DFT results

We ran HSE06 on antimony on the sulfur site (site 1 of 2) in GaPO2S2 [P1, triclinic] (1-in-12 replacement) and found that its energy of substitution is 2.23 eV.
We ran r2SCAN+rVV10 on a (10-10) slab of Zr3CoAl3Sn2 [P-62m, hexagonal] (18.1 Å thick film) and found that its work function φ is 3.82 eV.
We ran r2SCAN+D3(BJ) on a (11-20) slab of RbZnP [P-6m2, hexagonal] (12.2 Å thick film) and found that its ionization potential (IP) is 3.62 eV.
We ran PBEsol on a film with its surfaces parallel to the (010) planes of ScHfAu4 (~9 Å thick ({100} of the parent tetragonal lattice), outermost Au replaced by Hg) and found that its nearest-neighbor distance averaged over all atoms is 2.806 Å, its thickness between the outermost atoms is 7.728 Å and its nearest-neighbor distance between a substituted site and the rest of the film is 2.901 Å.